Computed values

Task: estimate the GGA-PBEsol result for tetragonal HfTiN<sub>2</sub> [P4/mmm] (remark: doubtful: it includes the strain energy of another functional's geometry).
Answer: formation energy from the elements -1.9 eV/atom

Task: estimate the HSE06@PBE result for SrC<sub>2</sub>-I.
Answer: calculated minimum direct band gap 3.676 eV